Task: estimate the PBEsol result for the band of the antisymmetric B-Cl stretch of Cl bonded to B (mixed with the skeletal bend at B bonded to two Cl and O; one mode per cell) at the reacting site after the step O-H* + BCl3 → O-BCl2* + HCl on α-cristobalite SiO2(101) with a single-silanol density of 4.9 nm⁻² (1.6 nm² cell) (remark: the product may have lower forms).
Answer: mean length of the stretching bonds 1.757 Å

Task: estimate the RPBE//rev-vdW-DF2 result for H2* → 2 H* on C2H5-precovered Ru(0001) (5.9 C2H5/nm²) (1.02 nm² cell) (remark: any barrier to entering the layer is left out; no saddle, as the path falls straight to the products).
Answer: energy of the proposed path's top relative to the gas-phase reactant 0.19 eV

Task: estimate the r2SCAN on HSE06 geometries result for Ga on Si's site next to interstitial H in zinc-blende SiGe in F-43m (an ordered alloy, charge -1, spin 1/2, about Cs symmetry, nucleus: Si with 4 Ge at 2.38 to 2.40 Å, 8.23 Å from the atom with the most spin) (remark: this charge is never the stable one; probably depends on the cell's size).
Answer: net spin on the atom (in its Voronoi cell) 0.012 electrons

Task: estimate the r2SCAN+rVV10 result for zb-AlN:Li,Hf with Li on 4.17% and Hf on 8.33% of cation sites (stress-free, one quasi-random Al42Hf4Li2N48 cell) (remark: not checked against measurements).
Answer: energy relative to the wurtzite phase 89.0 meV per formula unit